Computed values

Compound & Space group & Theory & Result \\
\hline
CaPd2F8 & C2/m & r²SCAN & elastic modulus c11 87.2 GPa; elastic modulus c12 26.4 GPa; elastic modulus c13 23.5 GPa; elastic modulus c22 119 GPa; elastic modulus c23 28.8 GPa; elastic modulus c33 104 GPa \\
Zr(HPO3)2 & P-3 & r2SCAN+rVV10 & EFG tensor eigenvalue Vzz for Zr 3.22 ×10²¹ V/m²; EFG asymmetry parameter η at the Zr site 0.00; magnitude of CQ(Zr) 13.7 MHz; position of the highest-frequency peak in the zirconium NQR spectrum 4.11 MHz; EFG tensor eigenvalue Vzz for H 1.73 ×10²¹ V/m²; EFG asymmetry parameter η at the H site 0.00 \\
La4GaPS2 & P2/m & r2SCAN+rVV10 & R(450 nm) 28 %; R(550 nm) 26 %; R(633 nm) 31 %; R(650 nm) 34 % \\
ScMg3Co8 & P3m1 & r²SCAN & bare plasma frequency ωpl 4.43 eV; √⟨v_F²⟩ 3.71 ×10⁵ m/s; electrical resistivity times electron MFP 11.5 ×10⁻¹⁶ Ω m²; minimum plasma energy ħω_p 4.15 eV; Drude plasma energy (maximum over directions) 4.56 eV; best-axis ρλ 10.6 ×10⁻¹⁶ Ω m² \\
La2ZnGa3Al4 & P-4m2 & r²SCAN & bare plasma frequency ωpl 4.16 eV; √⟨v_F²⟩ 6.20 ×10⁵ m/s; electrical resistivity times electron MFP 19.1 ×10⁻¹⁶ Ω m²; minimum plasma energy ħω_p 3.55 eV; Drude plasma energy (maximum over directions) 4.43 eV; best-axis ρλ 17.7 ×10⁻¹⁶ Ω m² \\
Ti5ZnIn2 & I4/mmm & r²SCAN & compression modulus 101 GPa \\
MgGaAlTe4 & I-4 & r2SCAN+rVV10 & calculated band-gap energy 1.78 eV \\
Sc3PtGa3 & C2/m & r²SCAN & Pt–Ga nearest-neighbor distance 2.48 angstrom; closest Ga–Ga contact distance 2.52 angstrom; Sc–Ga nearest-neighbor distance 2.85 angstrom; Sc–Pt nearest-neighbor distance 2.86 angstrom \\